Simulation summary

Bi on a SiGe(001) substrate; DFT (r2SCAN); interface energy: 0.531 J/m^2
Sb on a Si(111) substrate; DFT (r2SCAN); interface energy: 0.414 J/m^2
Dy on InGaP2(110); DFT (r2SCAN); interface energy: -4.87 J/m^2
ScSi on a GaP(110) substrate; DFT (r2SCAN); interface energy: -0.470 J/m^2
Re on InGaP2(110); DFT (r2SCAN); interface energy: 1.39 J/m^2
CaSi on a Cd2SeTe(110) substrate; DFT (r2SCAN); interface energy: -1.20 J/m^2
Bi on a Si(001) substrate; DFT (r2SCAN); interface energy: 0.647 J/m^2
Ca on a ZnS(110) substrate; DFT (r2SCAN); interface energy: -5.70 J/m^2
W on a CdSe(10-10) substrate; DFT (r2SCAN); interface energy: 1.63 J/m^2
IrGe on a SiGe(110) substrate; DFT (r2SCAN); interface energy: 0.555 J/m^2
Ti2AlC on a ZnTe(001) substrate; DFT (r2SCAN); interface energy: -0.0208 J/m^2
Tb on a GaAs(001) substrate; DFT (r2SCAN); interface energy: -3.97 J/m^2
Pb on a GaP(110) substrate; DFT (r2SCAN); interface energy: 0.757 J/m^2
Ba on a BAs(001) substrate; DFT (r2SCAN); interface energy: -2.62 J/m^2
Os on a ZnS(001) substrate; DFT (r2SCAN); interface energy: 2.45 J/m^2
CaGe on a Si(111) substrate; DFT (r2SCAN); interface energy: 0.432 J/m^2